Computed values

## SiH2(NEt2)2 adsorbed on Ru(0001), with a full layer of H in fcc hollows, molecular adsorption, coverage 0.63 nm⁻²
r2SCAN+rVV10 results
remark: at best metastable, as a reacted form is lower in r2SCAN+rVV10
shortest bond from adsorbate Si to surface Ru: 2.39 Å
shortest bond from adsorbate H to surface Ru: 1.67 Å
largest change in Si-H bond length on adsorption: 0.210 Å
largest change in Si-N bond length on adsorption: 0.054 Å
largest change in C-N bond length on adsorption: 0.021 Å